V2WMoSi8 [Cmm2] | r2SCAN | formation energy: -0.39 eV/atom
ordered CdS₀.₇₅Se₀.₂₅ [Pmm2], ε_biax = +1.6% in the (001) plane, all other strains zero | PBEsol | energy relative to the unstrained cell: 4.260 meV/atom | mean in-plane stress, positive in tension: 1.881 GPa
2H-copper indium oxide | r2SCAN | calculated smallest direct gap: 1.181 eV
AlPO4 [I-4], +1.2% uniaxial strain along [110] | PBEsol | hole mass (harmonic mean over directions): 3.594 m_e | energy relative to the unstrained cell: 0.019 meV/atom | uniaxial stress, positive in tension: 0.421 GPa